Calculated properties

methylated amorphous SiO₂ as a model for SiOCH, with 2.8 Si–CH₃ nm⁻² and 1.4 OH nm⁻², tricarbonyl(trimethylenemethane)ruthenium adsorbed on a full inhibitor layer of (tert-butyl)(dimethylamino)dimethylsilane (bound by SiMe2(tBu)(NMe2) + H* → SiC6H15* + C2H7N; 0.7 per nm²), 1.45 nm² cell, gas at 10 Pa / transition-state theory on ωB97M-V//r2SCAN+rVV10 (remark: not checked against measurements; one patch of a glass that a learned potential made; the slab may have a lower form; with estimated vibrations) / log10 of the equilibrium site occupancy (fraction of sites) by the intact molecule at 250 °C, neglecting reactions -8.4